Computed values

KAg2PTe4 [I-42m] by optPBE-vdW -> lowest optical phonon at the zone centre (negative if imaginary) -26.53 cm⁻¹
Hg₂SnSiAs₄ [#82], ε_biax = +2% in the (001) plane, all other strains zero by PET-MAD-S 1.6 (machine-learned potential) -> lowest optical phonon at the zone centre (negative if imaginary) 36.03 cm⁻¹
At2Cl [C2] by rVV10 -> lowest optical phonon at the zone centre (negative if imaginary) 19.37 cm⁻¹
ordered ZrIn₀.₅Al₀.₅ [#123], (100) plane strained biaxially by -0.5% by HISS -> lowest optical phonon at the zone centre (negative if imaginary) 107.1 cm⁻¹
AlBP₂ [#156], 6 GPa by GGA-PBEsol -> lowest optical phonon at the zone centre (negative if imaginary) 105.2 cm⁻¹
SrAgIn [#44] by HSE12s -> lowest optical phonon at the zone centre (negative if imaginary) 55.62 cm⁻¹
MnCuZn6 [P4/mmm], +1% biaxial strain in the (001) plane by r²SCAN -> lowest optical phonon at the zone centre (negative if imaginary) 80.52 cm⁻¹
TaNbAsBi [#7] by r²SCAN -> lowest optical phonon at the zone centre (negative if imaginary) 65.71 cm⁻¹
Pt3Ni2Au [P4/mmm] by HSE (remark: doubtful) -> lowest optical phonon at the zone centre (negative if imaginary) -303.1 cm⁻¹
β1-Cu3Al [Fm-3m], +0.75% uniaxial strain along [111] by r²SCAN -> lowest optical phonon at the zone centre (negative if imaginary) 158.2 cm⁻¹
CsCuS [Cmcm] by GGA-PBEsol -> lowest optical phonon at the zone centre (negative if imaginary) 32.87 cm⁻¹, mean electronic relative permittivity 4.399, long-wavelength refractive index (mean over directions) 2.097
Cu2ZnSiS2Te2 [C2] by GGA-PBEsol -> lowest optical phonon at the zone centre (negative if imaginary) 63.93 cm⁻¹